Simulation summary

r2SCAN run on iridium (Ir) (space group Fm-3m), (111) biaxial tension, equal in-plane strains, zero out-of-plane normal stress (remark: past the first instability in r2SCAN) finished: in-plane normal stress in the [1-10] direction at the highest stress (tensile positive, compressive negative) = 45.2 GPa, in-plane normal stress perpendicular to [1-10] at maximum stress (tension positive) = 45.2 GPa, smallest iridium–iridium separation at maximum stress between atoms that were neighbours at zero strain = 2.72 Å, d_max(Ir–Ir) at peak stress over the neighbour pairs of the undeformed lattice = 3.07 Å